* tetragonal Zn2AuMg [I4/mmm, no. 139], Al_Zn defect, 1 of 16 replaced: r²SCAN a 4.063 Å, c-axis length 7.623 Å, ⟨d⟩ from the doped site to its 12 NNs 2.821 Å, change in average atomic volume 0.429 %
* triclinic V2BaF12 [P1, no. 1], nanosheet, 1 ML: r2SCAN+rVV10 formation energy from the elements -3.26 eV atom⁻¹
* trigonal Sn2Sb2Te5 [P-3m1, no. 164], Ge_Sb defect, 1 of 8 replaced: MACE-MPA-0 (machine-learned potential) (remark: doubtful: it includes the strain energy of another functional's geometry) substitution energy E_sub 0.12 eV
* tetragonal Al2RhRu2Nb [P4mm, no. 99], Co_Ru defect (14-fold site), 1 of 8 replaced: r2SCAN+rVV10 electronic density of states near the Fermi level (within about 0.4 eV) 0.500 states/eV per atom